First-principles data

HSE gives a (11-20)-oriented surface of MgZn3Se3Te (#156) (8.2 Å thick film) an electron affinity of 3.28 eV.
HSE predicts that bismuth incorporated on the mercury sublattice in CdHgZn2Te4 (#8) (1-in-4 replacement) has a substitution energy of 1.83 eV.
GGA-PBEsol predicts that the (100) surface of SrAg4Ge2 (Cmmm) (8.8 Å film) has a surface energy of 1.03 J/m².
r2SCAN+SOC gives a (101)-oriented surface of WGe2 (#139) (9.2 Å thick film) a work function of 4.88 eV.
BEEF-vdW gives Pb6S2TeSe3 (#5) (remark: doubtful) a hole mass (harmonic mean over directions) of 0.140 m_e.
r2SCAN+rVV10 gives Be2Hg2STe3 (#25) a calculated widest gap near the Fermi level of 0.511 eV and a calculated gap between filled and empty levels of 0.511 eV.
GGA-PBEsol gives a (111)-oriented surface of ordered Mg2Si0.25Sn0.75 (#221) (3.8 Å thick film) an electron affinity of 3.24 eV.
SCAN+rVV10 predicts that neutral antisite lead on the selenium sublattice (next to 6 Pb) in Pb4SnS3Se2 (#44) (30-atom cell, chemical potentials of the pure elements) (remark: doubtful: it includes the strain energy of another functional's geometry) has a formation energy of 2.64 eV.
rev-vdW-DF2 predicts that a sheet of ZrSe2 (P63mc) (1 layer) has a hole mass (harmonic mean over directions) of 0.173 m_e.
HSEsol gives the (110) surface of Au4Cu5Zn (C2/m) (11.2 Å film) a density of states within about 0.2 eV of the Fermi level of 0.251 states/eV per atom.
r²SCAN predicts that a neutral vacant hafnium site (site 3 of 3) in Hf10Ga6C (#162) (34-atom cell, chemical potentials of the pure elements) has a formation energy of 4.30 eV.
WC predicts that a neutral lutetium interstitial in Lu2ZnO4 (#12) (28-atom cell, chemical potentials of the pure elements) (remark: doubtful: it includes the strain energy of another functional's geometry) has a formation energy of -1.05 eV.
HSE predicts that a (001)-oriented surface of Ru4Ir4Ni (#139) (5.6 Å thick film) has a density of states within about 0.2 eV of the Fermi level of 0.785 states/eV per atom.
GGA-PBEsol gives the (001) surface of YZn2Ge2 (Cmcm) (4.0 Å film) a work function of 4.29 eV.
GGA-PBEsol predicts that vanadium incorporated on the cadmium sublattice in Cd2HgTe3 (#5) (x_V = 12.5%) has a net spin moment of the cell of 3 μB and a largest spin moment on one atom of 2.527 μB.
r²SCAN predicts that bismuth incorporated on the germanium sublattice in Pt2Ge (#139) (1-in-8 replacement) has a substitution energy of 1.78 eV.
r²SCAN gives a (100)-oriented surface of TiNi2Si2 (#129) (3.6 Å thick film) a density of states within about 0.2 eV of the Fermi level of 0.745 states/eV per atom.
PET-MAD-S 1.6 (machine-learned potential) gives a (100)-oriented surface of PoGa2Se4 (#87) (3.8 Å thick film) a surface energy of 0.38 J/m².
PET-OMAD-S (machine-learned potential) predicts that the (10-10) surface of LaIr2PdAl4 (R-3m) (6.1 Å film) has a surface energy of 1.65 J/m².
r²SCAN gives YSc3Al4 (#229) a volume of 20.3 Å³ per atom.
HISS predicts that a (001) film of BaIrAs2 (about 11 Å thick (on the ordered crystal's own axes)) has a work function of 3.46 eV.
GLLB-SC predicts that a sheet of LiH2N (C2/c) (2 layers) has a hole mass (harmonic mean over directions) of 1.236 m_e.
PET-OMat-S (machine-learned potential) gives the (010) surface of AuCuNi3Sn2 (Cm) (3.9 Å film) a surface energy of 1.00 J/m².
r2SCAN-L gives neutral antisite platinum on the copper sublattice in Pt2CuAl (#139) (32 atoms/cell) a density of states within about 0.4 eV of the Fermi level of 0.270 states/eV per atom.
HSE gives a neutral vacant fluorine site (site 2 of 6) in Ag3SbF12 (#2) (32 atoms/cell) a calculated widest gap near the Fermi level of 0.838 eV, a calculated gap between filled and empty levels of 0.247 eV and a largest spin moment on one atom of 0.644 μB.
r²SCAN gives Ti6InGaSe (#216) a volume of 18.3 Å³ per atom.
AM05 predicts that YNiSi (#109) has a density of states within about 0.4 eV of the Fermi level of 0.726 states/eV per atom.
r²SCAN predicts that BaMgPF (P4/nmm) has a formation energy of -2.31 eV per atom.
HISS predicts that a neutral Fe vacancy in Na3FeF6 (P21/c) (40-atom cell) (remark: doubtful) has a calculated widest gap near the Fermi level of 1.912 eV.
r²SCAN predicts that a (010)-oriented surface of ordered Hf0.5Zr1.5S3 (#12) (16.0 Å thick film) has a surface energy of 0.74 J/m².
GGA-PBEsol predicts that a (100)-oriented surface of Mn5Ge (#65) (7.4 Å thick film) (remark: doubtful) has a surface energy of 3.00 J/m².
GGA-PBEsol gives a (0001)-oriented surface of TaCo3 (#194) (10.3 Å thick film) a net magnetic moment of 0.55 μB per atom.